DFT results

WC predicts that hexagonal Au$_{3}$Ag [P$\bar{6}$m2, #187] has a calculated energy band gap of 0.00 eV.

PBEsol predicts that RuAl7 [Pmmm] has a calculated energy band gap of 0.00 eV.

OFR2 gives tetragonal V$_{2}$Ga [I4/mmm, #139] a calculated energy band gap of 0.00 eV.

evGW0@r2SCAN predicts that RbTaF6 [Fm-3m] (+1% uniaxial strain along [111]) has a calculated energy band gap of 11.98 eV.

PBEsol gives LuPd2Ag [P4/mmm] a calculated energy band gap of 0.00 eV.

r2SCAN gives cubic Ir$_{3}$In [Pm$\bar{3}$m, #221] a calculated energy band gap of 0.00 eV.

HSE06 gives monoclinic Na$_{2}$MoO$_{2}$Se$_{2}$ [C2/c, #15] (with the lattice vectors of Na$_{2}$MoO$_{2}$S$_{2}$) (remark: doubtful: it relaxed to a cell whose proportions differ from the given one's by over 8%) a calculated energy band gap of 2.05 eV.

Experiment gives SnO2 (phase not stated) a band gap of 3.5 eV (approximate value, undoped n-type). r2SCAN50 predicts that anatase-type SnO$_{2}$ has a calculated energy band gap of 6.97 eV.